When the point defect Mn_Nb (site 2 of 2) in niobium(IV) selenide (space group P63/mmc, no. 194) (1 in 12) is calculated with vdW-DF-C09, the density of electronic states g(E) within roughly 0.4 eV on either side of the Fermi level is 0.542 states/eV per atom, the electron spin polarization in an energy window around EF is -11.09 %, the net spin magnetization integrated over the cell is 0.692 μB and the highest spin magnetic moment among all atomic sites is 1.366 μB. When ordered Sr0.25Ca1.75Ni (space group P1, no. 1) is calculated with DFT (PBEsol), the density of electronic states g(E) within roughly 0.4 eV on either side of the Fermi level is 0.815 states/eV per atom and the enthalpy of mixing ΔH_mix from the C2/m end members Ca2Ni and Sr2Ni is 2.839 meV per atom. We ran r2SCAN meta-GGA on Ga3Al2N2As3 (space group R3m) and found that its E_f is -0.32 eV/atom. We ran HSEsol on the point defect Si_Pd⁰ (11-fold site) in Pd6SrSi4 (space group P-6m2, no. 187) (33-atom cell) and found that its density of electronic states g(E) within roughly 0.4 eV on either side of the Fermi level is 0.317 states/eV per atom. When the point defect V_Pd⁰ (site 1 of 4) in AuPd8Ca3 (space group Cm, no. 8) (36-atom cell, from the pure elements) is calculated with MS-PBEl (remark: doubtful: it includes the strain energy of another functional's geometry), the formation energy E_f is 1.33 eV. When CoIr2Ti4(0001) (space group R-3m, no. 166) (13.8 Å film) is calculated with MACE-MPA-0 (machine-learned potential), the surface formation energy is 1.59 J/m^2. We ran optPBE-vdW on La2MgSiO6(1 0 0) (space group I4/m, no. 87) (8.0 Å film) and found that its ionization potential (IP) is 6.15 eV. We ran DFT (PBEsol) on the point defect V_O⁰ (site 1 of 2) in LiCO2 (space group P21/c, no. 14) (32-atom cell) and found that its avg. 1NN radial relaxation around the defect (+ outward, − inward) is -0.282 Å and its maximum atomic displacement in the host lattice is 0.286 Å. We ran HSE06 hybrid DFT on VNbTi(1 1 0) (space group P4/nmm, no. 129) (6.7 Å film) and found that its calculated band gap is 0.00 eV. We ran optPBE-vdW on Ta6Fe7 (space group R-3m) and found that its density of electronic states g(E) within roughly 0.4 eV on either side of the Fermi level is 1.109 states/eV per atom, its electron spin polarization in an energy window around EF is -8.12 % and its highest spin magnetic moment among all atomic sites is 1.452 μB. We ran PBEsol+U on Rh2SmB2C(1 0 0) (space group I4/mmm, no. 139) (3.8 Å film) and found that its density of electronic states g(E) within roughly 0.2 eV on either side of the Fermi level is 0.649 states/eV per atom, its electron spin polarization in an energy window around EF is 7.41 % and its highest spin magnetic moment among all atomic sites is 5.655 μB. When the (010) surface of Au2SnBi2 (space group P21/m) (6.5 Å film) is calculated with DFT (PBEsol) (remark: doubtful), the density of electronic states g(E) within roughly 0.2 eV on either side of the Fermi level is 0.304 states/eV per atom. When the point defect Pb_S⁰ (next to 6 Pb) in Pb2BaS3 (space group P-3m1, no. 164) (24-atom cell, from the pure elements) is calculated with HSE06 hybrid DFT (remark: doubtful: it includes the strain energy of another functional's geometry), the formation energy E_f is 3.62 eV. When Sr3Ca4 (space group I4/mmm) is calculated with DFT (PBEsol), the E_f is 0.02 eV/atom. When the point defect Ar_i⁰ in ZnSrB2O5 (space group C2, no. 5) (27-atom cell) is calculated with r2SCAN meta-GGA, the maximum atomic displacement in the host lattice is 1.646 Å. We ran HSE06 hybrid DFT on the point defect V_Nb⁰ (site 4 of 4) in MoNb4CN4 (space group P3m1, no. 156) (40-atom cell) and found that its density of electronic states g(E) within roughly 0.4 eV on either side of the Fermi level is 0.203 states/eV per atom. When AlIr2TiY (space group I-4m2, no. 119) is calculated with SOGGA, the calculated band gap is 0.00 eV. We ran PET-OMat-S (machine-learned potential) on the point defect Pd_Au in Au6MgBa2Si (space group R-3m, no. 166) (1 in 18) and found that its substitution energy E_sub is -0.18 eV. When the (11-20) surface of CaSn2Te3 (space group P-3m1) (8.9 Å film) is calculated with HISS, the calculated lowest direct band-gap energy E_dir is 1.946 eV. We ran SevenNet-l3i5 (machine-learned potential) on MoTa3AsP3 (space group Amm2, no. 38) and found that its E_f is -0.79 eV/atom. When Rb2K2OBr2 (space group I4/mmm) is calculated with DFT-LDA, the bulk elastic modulus is 22 GPa. When Y3Sb2Te(10-10) (space group P-3m1, no. 164) (11.2 Å film) is calculated with PET-OMat-S (machine-learned potential), the surface formation energy is 1.18 J/m^2. When the point defect F_O (site 1 of 2) in La6CN2O3 (space group C2/m, no. 12) (11.1% F) is calculated with r2SCAN meta-GGA, the lattice parameter along the a axis is 16.22 Å, the lattice constant b is 3.735 Å, the unit cell dimension c is 7.430 Å, the ⟨d⟩ from the doped site to its 6 NNs is 2.719 Å and the relative change in volume per atom is 0.162 %. When the (110) surface of TiTaMoAl (space group P4mm) (11.5 Å film) is calculated with HSE06 hybrid DFT (remark: doubtful: it includes the strain energy of another functional's geometry), the surface formation energy is 2.48 J/m^2. We ran HSEsol on Al2In3N4As(11-20) (space group R3m, no. 160) (5.3 Å film) and found that its calculated lowest direct band-gap energy E_dir is 1.187 eV. We ran DFT (PBEsol) on Mo substituting for V (site 1 of 3) in V5Al (space group C2/m) (1 in 20) and found that its density of electronic states g(E) within roughly 0.4 eV on either side of the Fermi level is 1.084 states/eV per atom. We ran DFT-LDA on AuCsS(1 0 0) (space group Cmcm, no. 63) (10.4 Å film) and found that its ionization potential (IP) is 4.29 eV. We ran SG4 on GaIr4Sc5(1 1 0) (space group P4/mmm, no. 123) (9.1 Å film) (remark: doubtful: it includes the strain energy of another functional's geometry) and found that its surface formation energy is 1.83 J/m^2. We ran PET-OMat-S (machine-learned potential) on In12Os3Fe (space group Amm2, no. 38) and found that its V/N is 22.8 Å³ per atom. When GaPdNb(1 1 0) (space group I4mm, no. 107) (6.1 Å film) is calculated with HSE06 hybrid DFT, the calculated band gap is 0.00 eV. When Cu3AsSe4 (space group Pmn21) is calculated with SCAN+rVV10, the density of electronic states g(E) within roughly 0.4 eV on either side of the Fermi level is 0.295 states/eV per atom. We ran BEEF-vdW on a 2D form of NbSe5 (space group Cmcm, no. 63) (1 layer) and found that its density of electronic states g(E) within roughly 0.2 eV on either side of the Fermi level is 0.307 states/eV per atom.